{"compound": "InGaZnO₄ with an amorphous structure", "system": "O atom (of a hydroxyl; neighbours Ga at 1.93 Å (which has 4 O), Ga at 1.95 Å (5 O); H at 0.978 Å; 0.98 Å from the defect) at interstitial H (charge +1; as a hydroxyl; nearest metals Ga at 2.4 Å, Ga at 2.5 Å, Zn at 2.7 Å, Ga at 3.0 Å and Ga at 3.1 Å)", "method": "r²SCAN with a full core hole", "remark": "such values missed their lab check; a learned potential made the glass", "shift of the onset of the O K-edge absorption (relative to the same atom without the defect) [eV]": 2.22, "shift of the centroid of the O K-edge absorption (relative to the same atom without the defect) [eV]": 0.80}